Simulation summary

At the DFT (PBE) level, In$_3$Al$_5$N$_8$ (Cm, monoclinic) shows an average electron effective mass of 0.23 m0.
According to PET-OMat-S+D3(BJ) (machine-learned potential), a nanosheet of dibismuth tritelluride (Bi$_2$Te$_3$) (+0.5% biaxial strain in its plane) (remark: without LO-TO splitting) has a highest phonon wavenumber at q = 0 (without LO–TO splitting) of 145 cm-1.
According to DFT (PBE), CuMnSeTe (R3m, rhombohedral) (remark: not the ground state; doubtful: it includes the strain energy of another functional's geometry) has a formation energy of -0.10 eV per atom.
At the rVV10 level, PdPtTe$_4$O$_{10}$ (P$\bar{1}$, triclinic) shows an average electron effective mass of 1.88 m0.
At the DFT (PBEsol) level, Cd3Mg4O7 (Imm2) (+1% uniaxial strain along [010]) shows an average volume per atom of 13.6 Å3/atom.
According to PET-OMat-S (machine-learned potential), Cs$_2$InBiBrCl$_5$ (I4mm, tetragonal) (-0.75% uniaxial strain along [001]) has a strain energy per atom of 0.162 meV per atom and a σ (uniaxial, tension positive) of -0.184 GPa.
At the r2SCAN meta-GGA level, In$_2$GaAlP$_4$ (P$\bar{4}$m2, tetragonal) (+0.5% biaxial strain in the (001) plane) shows a lattice parameter along the a axis of 4.027 Å, a c-axis lattice parameter of 11.35 Å, a mass per unit volume of 4.063 g/cc, a mean NN distance of 2.429 Å, a minimum first-shell distance around P of 2.390 Å and a maximum first-shell bond length around phosphorus of 2.539 Å.
At the r2SCAN+D3(BJ) level, a nanosheet of CuZnAsBr (remark: doubtful) shows a WF of 5.19 eV.
According to DFT (PBE), a nanosheet of ZrSn$_2$S$_6$ (on the lattice of ZrSn2Se6) has a calculated direct gap E$_g$,dir of 0.948 eV.
At the DFT (PBEsol) level, orthorhombic caesium lead bromide (+1% uniaxial strain along [100]) (remark: doubtful: the result may have an error that comes from the set-up or the analysis) shows an average electron effective mass of 0.61 m0.
According to PBE+D3(BJ), HgGaO$_2$ (P4mm, tetragonal) has a calculated E$_{gap}$ of 0.00 eV.
According to PBE0, ScGe$_2$SbTe$_5$ (P3m1, trigonal) (+1% uniaxial strain along [11-20]) has a calculated direct gap E$_g$,dir of 1.238 eV.
At the BLYP level, CaAl$_2$ZrO$_6$ (R32, rhombohedral) (remark: doubtful: it includes the strain energy of another functional's geometry) shows a formation energy of -3.24 eV per atom.
According to Buckingham (force field), brookite (titanium(IV) oxide) (-1% uniaxial strain along [001]) has a strain energy per atom of 0.691 meV per atom and a σ (uniaxial, tension positive) of -2.103 GPa.
According to PW91, MgZn$_2$N$_2$ (P$\bar{3}$m1, trigonal) has an elastic stiffness coefficient c$_{11}$ of 235.3 GPa.
According to PBE+SOC, zinc-blende cadmium(II) telluride (F$\bar{4}$3m, cubic) has a calculated direct gap E$_g$,dir of 0.305 eV. In experiments on it, the band gap is 1.44 eV (β, 300 K).